DFT results

We ran LAK on r2SCAN geometries on an O atom (bonded to 2 Ga and 1 Zn at 1.83 to 2.00 Å) in amorphous InGaZnO_x (In/Ga/Zn molar ratio 1/1/2) (defect-free, quenched sample 1) (remark: such values missed their lab check; a learned potential made the glass) and found that its quadrupole coupling C_Q of ¹⁷O is 4.46 MHz.
We ran ωB97M-V//ωB97X-D3(BJ) on the electron-attachment-induced fragmentation of vapor-phase SiClBrI into SiBrI⁻ and neutral Cl (remark: not checked against measurements) and found that its thermochemical threshold energy at 0 K is 1.28 eV.
We ran a mean-field microkinetic model on r2SCAN+rVV10//rev-vdW-DF2 (worse than guessing on published processes) on thermal ALD of NiAl on Al/Ni-terminated NiAl(110) from Ni(EtCp)2, then Al(CH3CH(CH2)CH3)3 (doses: 10 Pa for 2 s then 100 Pa for 10 s, with 5 s purges) (remark: this model missed its lab check; growth from the precursor alone may be false; the model has no sink for the precursor's carbon, so any that stays limits growth; no growth of NiAl, with solid C favoured; that may be false, as this functional puts deposition too far uphill; not yet steady) and found that its net Al growth per cycle (200 °C) is 0.00 atoms/nm², its net Ni growth per cycle (200 °C) is 0.00 atoms/nm², its net Al growth per cycle (400 °C) is 0.00 atoms/nm² and its net Ni growth per cycle (400 °C) is 0.00 atoms/nm².
When the Ba_Si defect in 3C-silicon carbide (F-43m, #216) is calculated with DFT (r2SCAN), the distance from the Ba atom to its nearest neighbour, C (charge +2) is 2.39 Å, the displacement of the Ba atom from the lattice site (charge +2) is 0.01 Å, the distance from the Ba atom to its nearest neighbour, C (charge +1) is 2.37 Å, the displacement of the Ba atom from the lattice site (charge +1) is 0.16 Å, the distance from the Ba atom to its nearest neighbour, C (charge 0) is 2.36 Å and the displacement of the Ba atom from the lattice site (charge 0) is 0.16 Å.
We ran DFT (r2SCAN) on an O atom (bonded to 1 Ga and 2 Zn; 3.06 Å from the defect) at interstitial H (charge -1; as H on metal; nearest metals Zn at 1.7 Å, Zn at 1.7 Å, In at 2.5 Å, Ga at 3.0 Å and Zn at 3.2 Å) in amorphous InGaZnO_x (In/Ga/Zn molar ratio 2/1/1) (remark: such values missed their lab check; a learned potential made the glass; usually not the lowest form at this charge) and found that its quadrupole coupling C_Q of ¹⁷O is 4.18 MHz and its field-gradient asymmetry η is 0.86.
When the gas-phase dissociation AlCl3(OH2)⁻ (in loosely held pieces) → AlCl2(OH2)⁻ (as loosely held pieces) + Cl is calculated with ωB97M-V//ωB97X-D3(BJ) (remark: not checked against measurements), the dissociation energy at 0 K is 4.09 eV.
We ran DFT (r2SCAN) on a Zn atom (bonded to 4 O; 3.18 Å from the defect) at interstitial H (charge -1; as H on metal; nearest metals Zn at 1.7 Å, Zn at 1.7 Å, Zn at 2.9 Å, In at 2.9 Å and Zn at 3.1 Å) in amorphous InZnO_x (In/Zn = 1/3) (remark: not checked against measurements; a learned potential made the glass; usually not the lowest form at this charge; without the cell's charged background, about 0.2 eV higher per unit of positive charge; with the core hole its sign may differ) and found that its initial-state Zn 1s binding-energy shift (relative to its element's mean in the defect-free film) is -0.11 eV and its initial-state Zn 1s binding-energy shift (relative to the same atom without the defect) is -0.20 eV.
We ran RPBE on W migration by the vacancy mechanism in MnP-type NiSi (Pnma) (path: the lowest for long-range travel along one line, on Ni's site, paired with a vacancy of Ni) (remark: a rival form or path lies close; not checked against measurements) and found that its migration volume (positive if pressure raises the barrier) is -3.2 Å³, its slope of the migration barrier with tensile biaxial strain in the (001) plane is -186 meV/% and its slope of the migration barrier with tensile strain under uniaxial stress along [100] is 66 meV/%.
We ran ωB97M-V//ωB97X-D3(BJ) on the gas-phase dissociation FeCpH⁺ (rearranged) → FeH⁺ + Cp (remark: not checked against measurements) and found that its dissociation energy at 0 K is 3.53 eV.
We ran LAK on C54 TiGe2 (Fddd) (with a the shortest axis and c the longest) (remark: not checked against measurements) and found that its ballistic conductance per area (across the (001) plane) is 0.475 ×10¹⁵ S/m², its ballistic conductance per area (across the (100) plane) is 0.580 ×10¹⁵ S/m², its ballistic conductance per area (across the (010) plane) is 0.502 ×10¹⁵ S/m², its ballistic conductance per area (across the (110) plane) is 0.560 ×10¹⁵ S/m², its ballistic conductance per area (across the (101) plane) is 0.549 ×10¹⁵ S/m² and its ballistic conductance per area (across the (011) plane) is 0.532 ×10¹⁵ S/m².
We ran r2SCAN+rVV10//rev-vdW-DF2 on RuF adsorbed on Ru(0001) precovered with 11.8 O per nm² (1.02 nm² cell) (remark: the same calculation in rev-vdW-DF2 missed its lab check on clean surfaces) and found that its formation energy (against Ru(s), HF(g) and H2(g)) is 1.30 eV and its change in adsorption energy from the clean surface (positive if weaker) is 1.13 eV.
When the reaction [C6H5S]* + RuO4 → [C6H5S]ORuO3* at a full inhibitor layer of benzenethiol (bound by PhSH → C6H5S* + ½ H2; 5.4 per nm²), less one molecule per cell, on clean Cu(111) (1.48 nm² cell, gas at 10 Pa) is calculated with transition-state theory on rev-vdW-DF2//r2SCAN+rVV10 (remark: not checked against measurements; from a constrained structure, not a true saddle; the adsorbed precursor is ionized, so this holds only at about one per cell; the rate leaves out the wait in a deeper state, so may be far too fast; the top may be a constrained point on the way into the layer; with estimated vibrations), the log10 of the net rate per site in s⁻¹, ignoring competing reactions (150 °C) is -3.7, the log10 of the net rate per site in s⁻¹, ignoring competing reactions (250 °C) is -2.9 and the log10 of the net rate per site in s⁻¹, ignoring competing reactions (350 °C) is -2.4.
When an F atom (in F3Mo; bonded to Mo; accepting an H bond from O; one of 3 alike) of the adsorbed product of the step O-H* + (O)2MoF4* → (O)3MoF3* + HF (earlier: MoF6 binds at O-H and loses F as HF, then the grafted group loses F as HF to another O-H) on α-Al2O3 (0001) (hydroxylated, bridging OH: 15.3 nm⁻²) (coverage 0.73 per nm²) is calculated with r2SCAN on r2SCAN+rVV10 geometries (remark: the product may have lower forms), the Bader charge of F (ground state) is -0.68 e, the Bader charge of F (with the core hole, counting its charge) is 0.01 e, the adsorbate's gain of Bader electrons with the core hole (which overstates the charge transfer) is 0.40 and the range of the initial-state F 1s shifts over the like atoms (highest less lowest) is 0.31 eV.
We ran transition-state theory on r2SCAN+rVV10 on the reaction Si-O + H2O → Si-OH + H-O of one molecule with one Si-O bond in CaMgSi2O6 glass (at one 1.59 Å bond picked as typical, with the attacked Si bonded to 4 O, and the leaving O to 1 Si and 2 Ca at angles of 129° and 130° to the bond) (remark: not checked against measurements; a learned potential made the glass; other bonds change too; may be several orders of magnitude too high; the search is unsure in glasses with a metal; the highest of 2 saddles; includes the molecule's move from another atom, where it may react more easily; the attacked bond doesn't fully break; a higher saddle may lie on the way; no tunnelling or back reaction) and found that its log10 of the rate constant in s⁻¹ (once the molecule is beside the bond, 25 °C) is -15.6.
We ran r2SCAN-D4//ωB97X-D3(BJ) on the electron-attachment-induced cleavage of vapor-phase BHI into neutral BH and the atomic iodine anion (remark: not checked against measurements) and found that its thermochemical threshold energy at 0 K is 0.37 eV.
When the reaction C2H5O* → C2H4 + OH* at a full inhibitor layer of ethanol (bound by EtOH + OH* → C2H5O* + H2O; 3.4 per nm²) on a-MoO3 with 4.1 OH/nm² (Mo native oxide model) (1.46 nm² cell) is calculated with transition-state theory on r2SCAN+rVV10 (remark: this method missed its lab check on layers' densities and losses; from a constrained structure, not a true saddle; one patch of a glass that a learned potential made; with estimated vibrations), the log10 of the prefactor of the forward reaction in s⁻¹ (250 °C) is 13.5 and the log10 of the rate constant of the forward reaction in s⁻¹ (250 °C) is -0.7.